| Compound | Space group | Theory | Energy of formation [eV per atom] | experiment |
|---|---|---|---|---|
| clinopyroxene zinc metasilicate | No. 15 | DFT (r2SCAN) | -2.5 | formation enthalpy -1262 kJ/mol (monoclinic, 298 K) |